Computed values

Within HSE06 on r2SCAN geometries, an O atom (bonded to 1 In and 2 Ga; 2.75 Å from the defect) at an O vacancy holding two H (charge +2; as one H on metal and a hydroxyl; the missing O was bonded to 2 Ga; nearest metals Ga at 1.8 Å, Ga at 2.0 Å, Ga at 2.7 Å, In at 3.3 Å and In at 3.5 Å) in non-crystalline In-Ga oxide of metal composition In:Ga = 1:2 (remark: such values missed their lab check; a learned potential made the glass) is found to have a ¹⁷O quadrupole coupling C_Q (eQV_zz/h) of 5.57 MHz.
Within PBEsol on HSE06 geometries, a titanium-on-hafnium substitution paired with an yttrium-on-hafnium substitution in baddeleyite-type HfO₂ (charge 0, spin 1/2, about C1 symmetry, nucleus: Hf with 7 O at 2.01 to 2.28 Å, 2.16 Å from the atom with the most spin) (remark: a lower, rearranged state exists; the isotropic part lacks core polarization) is found to have a ¹⁷⁷Hf isotropic hyperfine parameter a_iso of -12.1 MHz and a ¹⁷⁷Hf anisotropic hyperfine parameter b (A∥ = a + 2b) of 0.80 MHz.
the reaction CH3OH* → CH3O* + H* on Ru(0001) precovered with 2.0 CH2CHCHCH2 per nm² (1.02 nm² cell) was studied in RPBE//rev-vdW-DF2 (remark: it binds differently on the clean surface), where its transition-state energy relative to that on the clean surface, both referenced to the gas phase equals 0.13 eV.
Within DD-r2SCAN, a carbon-on-nitrogen substitution paired with an aluminum vacancy in AlN (total magnetization (μB): 1 for q = -1, 0 for q = -2) (remark: one charge is never the lowest (negative U); a lower electronic state was found; the carrier changes its orbital on the way; such barriers missed their lab check, and real ones can be far lower) is found to have a Marcus activation energy for hole capture by the defect in charge state -2 of 1.66 eV.
Within RPBE//r2SCAN+rVV10, the reaction Fe(CO)5 → Fe(CO)4* + CO (neutral ligand's displacement) on OH-terminated α-Al₂O₃(0001) with a bridging-OH coverage of 15.3 per nm² (1.37 nm² surface cell) (remark: not checked against measurements) is found to have an activation energy with respect to the adsorbed reactant of 1.92 eV, a ΔE‡ measured from the infinitely separated reactants of 2.27 eV, a reverse barrier from the adsorbed products of 0.57 eV and a maximum uphill energy along the full pathway through desorption, from any state to any later one of 2.27 eV.
thermal ALD of CoAl on Al/Co-terminated CoAl(110) from Co(tmeda)Cl2, then AlH3(N(CH3)3) (doses: 10 Pa for 2 s then 100 Pa for 10 s, with 5 s purges, tmeda: tetramethylethylenediamine) was studied in a mean-field microkinetic model on optB88-vdW//rev-vdW-DF2 (worse than guessing on published processes) (remark: this model missed its lab check; the model has no sink for the precursor's carbon, so any that stays limits growth; the cycles deposit an excess of the co-reactant's metal, with solid AlN favoured; the co-reactant alone keeps depositing its own metal), where its net GPC (Al, 100 °C) equals 700000 atoms/nm², its net GPC (Co, 100 °C) equals 0.00 atoms/nm², its net GPC (Al, 200 °C) equals 21000 atoms/nm² and its net GPC (Co, 200 °C) equals 0.062 atoms/nm².
Within r2SCAN+rVV10, the etch step *ZnF + HF(g) → *ZnF-F + H (on 1 O), where F is shared with Zn and Zn (HF splitting its H-F bond) on fluorinated wurtzite ZnO(0001), with 5.6 bridging F per nm² (at a site with one Zn that starts bonded to O at 1.93, O at 1.93, O at 1.94 and F at 2.07 Å, 1.08 nm² cell) (remark: the polar slab has an unscreened field) is found to have a Zn-F distance at the transition state (a bond that the reaction forms) of 2.40 Å, a fluorine–hydrogen separation in the transition state for the bond that breaks of 1.14 Å and a TS imaginary frequency (lower bound) of 313 cm⁻¹.
Within rev-vdW-DF2, the band of the antisymmetric Si-N stretch of N bonded to Hf and two Si (one mode per cell) at the reacting site before the step N-HfCl3* + N2H4 → N-HfCl2(NHNH2)* + HCl (earlier: HfCl4 binds at N-H and loses Cl as HCl) on β-Si3N4(0001) with 6.0 NH2 and 6.0 NH per nm² (1.5 nm² cell) (remark: such values missed their lab check in r2SCAN+rVV10) is found to have a harmonic frequency of 1015 cm⁻¹.
An N atom (bonded to 2 C and Si, and to Pt of the surface) of intact adsorbed SiMe3(NMe2) on bare Pt(111) (coverage 0.94 per nm²) was studied in r2SCAN+rVV10, where its r(N-C) equals 1.49 Å, its r(N-Si) equals 1.85 Å, its adsorbate–surface N–Pt bond length equals 2.24 Å and its vertical position with respect to the top non-H surface atom prior to adsorption equals 2.5 Å.
Iron in an interstitial position in cubic CdS in #216 was studied in r2SCAN with HSE06 band edges (remark: a lower state may be missing; such peaks were too low in GaN), where its photoluminescence peak energy for radiative recombination of a valence-band hole with the defect in charge state +1 equals 0.65 eV.
Within HSE06 on r2SCAN geometries, SrTiO₃ in the cubic Pm-3m structure with 12.5% of the Ti atoms replaced by Zr (2.1×10²¹ cm⁻³) (periodic neutral impurities, r2SCAN lattice of the undoped host, spin-orbit coupling neglected) (remark: this method missed its lab check; forms that distort the whole host were lower) is found to have a theoretical energy gap change due to doping, between the band edges of host character of 0.123 eV.
The etch step (*O)3SiCl + HF(g) → (*O)2SiClF + *OH (HF breaking the Si-O back bond) on α-cristobalite SiO2(101) with 4.9 Cl per nm² (1.63 nm² cell) was studied in r2SCAN+rVV10, where its Si-F distance at the transition state (a bond that the reaction forms) equals 1.87 Å, its O-H distance at the transition state (a bond that the reaction forms) equals 1.12 Å, its fluorine–hydrogen separation in the transition state for the bond that breaks equals 1.25 Å, its silicon–oxygen separation in the transition state for the bond that breaks equals 1.78 Å and its TS imaginary frequency (lower bound) equals 594 cm⁻¹.
Within HSE06, an O vacancy near the a-Al₂O₃/ZnO(11-20) interface (5.6 Å into the ZnO from interface 2, at a site bonded to 4 Zn, Fermi level at the VBM of ZnO, against O2 molecules) (remark: one site in one model; not checked against measurements) is found to have a defect formation energy in charge state +2 of 0.64 eV, a defect formation energy in charge state +1 of 2.56 eV and a defect formation energy in charge state 0 of 3.94 eV.
a slab model of the orthorhombic Pbcn Hf₀.₅Zr₀.₅O₂ (011) surface (free-standing, 8 cation layers) (Miller indices referred to a 4.9 × 5.7 × 5.2 Å cell, alternating Hf and Zr planes, 2 H₂O adsorbed per 38 Å² cell on each surface) was studied in one-shot HSE06 on r2SCAN+rVV10 orbitals and geometries (remark: not checked against measurements; it may have no barrier to the lower form; sensitive to the arrangement of H; only metastable), where its change in ionization potential relative to the bare film (from the bulk VBM, averaged over both surfaces) equals -0.57 eV.
An iridium-on-titanium substitution in rutile TiO₂ (charge +3, spin 1, about D2h symmetry, nucleus: Ir with 6 O at 1.88 to 1.89 Å, part of the defect and with the most spin) was studied in HSE06 (remark: the ground state is unsure), where its integrated spin magnetization in the atom's Voronoi volume equals 1.047 electrons, its s-orbital spin population in the atom's PAW sphere equals 0.058 electrons, its p-orbital spin population in the atom's PAW sphere equals 0.006 electrons, its d-orbital spin population in the atom's PAW sphere equals 1.070 electrons and its f-projected spin magnetization within the atom's PAW sphere equals -0.001 electrons.
Within harmonic transition-state theory on r2SCAN+rVV10//rev-vdW-DF2, the reaction W(CH3)6* → W(CH2)(CH3)5* + H* on Si-terminated tetragonal WSi2(112) precovered with 6.4 Cl per nm² (1.24 nm² cell) (remark: the same calculation in rev-vdW-DF2 missed its lab check on clean surfaces' barriers; the layer has a lower arrangement that the search missed; the surface itself rearranges; the layer rearranges into a higher form than its reference, and a lower one may exist; may include a further rebuilding of the surface; only an estimate, as no saddle converged; may be too fast, as any rise to the separated fragments isn't counted) is found to have a base-10 logarithm of the reaction probability per incident gas molecule at 300 °C, if not blocked by the layer of -10.2.
Ag diffusion along the coincidence interface of Ir(111) with O-terminated α-quartz SiO2(0001) (matched at 13:4 surface cells, rotated by 13.9°, SiO2 strained by -0.4% and -0.4%) was studied in r2SCAN (remark: this method missed its lab check; an idealized interface), where its energy of substitutional Ag relative to the lowest-energy Ag configuration there equals 0.00 eV, its excess energy of the Ag_Ir–V_Ir defect complex over the most favorable Ag state there equals 0.07 eV and its ΔE of the Ag interstitial or interstitialcy vs. the most stable Ag configuration there equals 0.61 eV.
A C dangling bond (backed by three Si) (charge -1; 0.9 Å into the 4H-SiC from the interface at the C face (000-1) of 4H-SiC; nearest its centre are C at 0.0 Å, Si at 1.8 Å and Si at 1.8 Å) in a stack of nitrided SiO₂ film on the polar 4H-SiC surfaces was studied in PBEsol on HSE06 geometries (remark: atoms' shifts narrowly missed their lab check; one small model of the interface), where its initial-state C 1s binding energy shift due to the defect, for a single atom 0.0 Å from the defect centre equals -1.67 eV, its defect-induced Si 2p core-level binding energy shift (initial-state approximation, mean of 2 atoms at 1.8 Å from the defect centre, lower-valued of 2 groups there) equals -0.83 eV, its initial-state contribution to the defect-induced Si 2p binding-energy shift ΔEB of an individual atom 1.8 Å from the defect center (algebraically higher of 2 distinct shifts at that distance) equals -0.76 eV, its initial-state O 1s binding energy shift due to the defect, for a single atom 3.0 Å from the defect centre equals -0.72 eV, its defect-induced C 1s core-level binding energy shift (initial-state approximation, mean of 2 atoms at 3.0 Å from the defect centre, lower-valued of 2 groups there) equals -0.56 eV and its initial-state contribution to the defect-induced C 1s binding-energy shift ΔEB of an individual atom 3.0 Å from the defect center (algebraically higher of 2 distinct shifts at that distance) equals -0.52 eV.
polar orthorhombic (Pca21) ZrO2 with Lu on 6.25% of the cation sites and compensating vacancies on 1.56% of the O sites ((111) film at -2% biaxial strain, one quasi-random Zr30Lu2O63 cell, uniform polarization reversal with the polar and spacer layers swapping roles) was studied in HSE06 on r2SCAN+rVV10 geometries (remark: not checked against measurements), where its barrier height for polarization switching equals 30.8 meV per formula unit.
Within r2SCAN molecular dynamics, the recoil ejection of Cu from the surface of O/Cu(111) at a coverage of 4.6 atoms/nm² (Cu launched straight out along the surface normal, E_recoil = 6.947 eV, 9×Cu-Cu + 1×Cu-O bonds, 1.10 Å under the highest atom, A = 0.66 nm², T = 0 K, one run) is found to have a local moment μ_Cu (within atomic spheres, t = 104.3 fs) of 0.00 μB and a local moment μ_Cu (within atomic spheres, t = 134.3 fs) of 0.00 μB.
Si₂Cl₆ adsorbate on tetragonal MoSi₂(112) (Si termination) precovered with C₆H₆ at 1.8 nm⁻² (surface cell area 1.65 nm²) was studied in RPBE//rev-vdW-DF2 (remark: the same calculation in rev-vdW-DF2 missed its lab check on clean surfaces), where its adsorption energy E_ads (negative = bound) equals 0.44 eV.
Within PBEsol on rescaled r2SCAN geometries, P migration by the interstitial mechanism in NbAl3 in I4/mmm (remark: not checked against measurements) is found to have a migration barrier for 3D diffusion without ZPE correction of 0.84 eV and an activation energy for three-dimensional migration including r2SCAN zero-point energy of 0.82 eV.
Within r2SCAN, an In atom (with a share of the trapped electrons; neighbours O at 2.24, 2.25, 2.30 and 2.33 Å; nearest metal In at 3.01 Å; 1.65 Å from the defect) at an O vacancy (charge 0; the missing O was bonded to 3 In and 1 Ga; nearest metals In at 1.7 Å, In at 2.0 Å, Ga at 2.4 Å, In at 2.7 Å and In at 3.6 Å) in non-crystalline In-Ga oxide of metal composition In:Ga = 3:1 (remark: a learned potential made the glass) is found to have an increase in s-electron count within the atomic sphere relative to the same atom without the defect of 0.18.
Within RPBE//r2SCAN+rVV10, the reaction Ge2H6(g) → Ge2H5* + H* (dissociative adsorption) at neighbouring atoms of two dimers in one row (bare Ge and bare Ge) on clean (001) surface of silicon with 2×1 periodicity (2.36 nm² surface cell) (remark: not checked against measurements) is found to have a pre-reaction adsorption energy, negative when bound of 0.01 eV.